Within HSE, a complex of the vanadium interstitial and an Au substitutional in Si (charge +1, spin 1/2, about C2v symmetry, nucleus: Si with 4 Si at 2.34 to 2.36 Å, 4.81 Å from the atom with the most spin, mean of 2 alike) (remark: the ground state is unsure; may be spin-contaminated; the isotropic part lacks core polarization) is found to have a principal ²⁹Si hyperfine value (smallest in size) of -22.8 MHz, a principal ²⁹Si hyperfine value (middle in size) of -22.9 MHz and a principal ²⁹Si hyperfine value (largest in size) of -29.1 MHz.
Within HSE, Tc on the Si site in beta-Si$_{3}$N$_{4}$ (charge +2, spin 1/2, about Cs symmetry, nucleus: Si with 4 N at 1.70 to 1.81 Å, 3.09 Å from the atom with the most spin, mean of 2 alike) (remark: the isotropic part lacks core polarization) is found to have a principal ²⁹Si hyperfine value (smallest in size) of -17.5 MHz, a principal ²⁹Si hyperfine value (middle in size) of -17.7 MHz and a principal ²⁹Si hyperfine value (largest in size) of -22.9 MHz.
Within HSE, a Si interstitial in 4H-SiC (4H polytype, charge +1, spin 1/2, about C1 symmetry, nucleus: Si with 4 C at 1.82 to 2.02 Å and 1 Si at 2.36 Å, with the most spin) (remark: this charge is never the stable one; probably depends on the cell's size; sensitive to the k-mesh; rough, as it's sensitive to the k-mesh; the isotropic part lacks core polarization) is found to have a principal ²⁹Si hyperfine value (smallest in size) of -21.3 MHz, a principal ²⁹Si hyperfine value (middle in size) of -22.0 MHz and a principal ²⁹Si hyperfine value (largest in size) of -39.4 MHz.